DFT results

- Hf2FeCu (space group P4/mmm), (110) surface, 4.4 Å film: PBEsol magnetic moment per atom 0.0 μB per atom
- Ba3Fe2O8 (space group R-3m): HSE06 magnetic moment per atom 0.5 μB per atom
- Co2Pt2Ni3 (space group #8): r2SCAN magnetic moment per atom 0.9 μB per atom
- V2FePt6(10-10) surface (space group #189), 6.4 Å film: r²SCAN+rVV10 (remark: not the ground state) magnetic moment per atom 0.8 μB per atom
- Ru2CoNi(11-20) surface (space group #166), 6.5 Å film: r2SCAN magnetic moment per atom 0.9 μB per atom
- Pd2NiAu(110) surface (space group #123), 5.9 Å film: GAM magnetic moment per atom 0.4 μB per atom
- Zr3Fe2Ir(110) surface (space group #123), 4.5 Å film: PBEsol (remark: doubtful) magnetic moment per atom 0.3 μB per atom
- Fe3PtNi2(110) surface (space group #123), 3.6 Å film: r2SCAN magnetic moment per atom 1.9 μB per atom
- CaMnFeGe2 (space group I-4m2), (100) surface, 5.8 Å film: HSE06 magnetic moment per atom 1.2 μB per atom
- AgMnBr3(010) surface (space group #12), 12.2 Å film: r²SCAN+rVV10 magnetic moment per atom 1.0 μB per atom
- Nb2TiVO8 (space group Cmmm), (100) surface, 9.9 Å film: r²SCAN+D3(BJ)-ATM magnetic moment per atom 0.2 μB per atom
- Ti4IrCo (space group #123): PBEsol magnetic moment per atom 0.0 μB per atom
- NiRe2O8 (space group #164): r²SCAN+rVV10 magnetic moment per atom 0.2 μB per atom
- CoPd2(001) surface (space group #12), 5.9 Å film: r2SCAN (remark: doubtful: this method may have relaxed the cell to another structure than the given one) magnetic moment per atom 1.0 μB per atom
- IrNi4, (100) film, about 8 Å thick ({310} on the underlying cubic axes), with Fe for the outermost Ni: HISS magnetic moment per atom 1.2 μB per atom
- Ir2CoZn(100) surface (space group #119), 5.5 Å film: PBEsol magnetic moment per atom 0.4 μB per atom
- VSn2, slab cut parallel to the (0001) plane, about 7 Å thick: PBEsol magnetic moment per atom 0.7 μB per atom
- Sc3Mn2IrGe3 (space group #38): vdW-DF-cx magnetic moment per atom 0.6 μB per atom
- BaCuMnSe3(110) surface (space group #63), 7.6 Å film: r2SCAN magnetic moment per atom 0.7 μB per atom
- Mn3Rh, slab cut parallel to the (111) plane, about 8 Å thick, with Fe for the outermost Mn: r2SCAN (remark: doubtful: the cells may be in different spin or electronic states, so their differences needn't come from the stated change) magnetic moment per atom 2.4 μB per atom
- Ti2Cr2Al7Ga5 (space group #121): r2SCAN magnetic moment per atom 0.3 μB per atom
- Mn2Fe2Co(11-20) surface (space group #160), 3.6 Å film: HISS magnetic moment per atom 3.1 μB per atom
- Ni8Sb(001) surface (space group #139), 3.6 Å film: PBEsol+SOC magnetic moment per atom 0.4 μB per atom
- CoRu3Ag6Cu6 (space group #6): r2SCAN magnetic moment per atom 0.3 μB per atom
- Ni5Al(001) surface (space group #59), 9.9 Å film: r2SCAN magnetic moment per atom 0.4 μB per atom
- Cr2Pd4AgAu (space group #139): r²SCAN+SOC magnetic moment per atom 0.9 μB per atom
- KGdTe2(10-10) surface (space group #166), 7.7 Å film: HSE12 magnetic moment per atom 1.8 μB per atom
- K2AgVSe4(100) surface (space group #70), 7.3 Å film: r2SCAN (remark: doubtful) magnetic moment per atom 0.1 μB per atom
- BaYb2NiO5, slab cut parallel to the (100) plane, about 7 Å thick, with Co for the outermost Ni: PBEsol (remark: doubtful) magnetic moment per atom 0.3 μB per atom
- FeAu4Zn3 (space group #123): WC magnetic moment per atom 0.4 μB per atom
- Ta5VPt2 (space group #115): r2SCAN magnetic moment per atom 0.1 μB per atom
- MnCoB2(010) surface (space group #26), 4.0 Å film: HSE06 magnetic moment per atom 1.0 μB per atom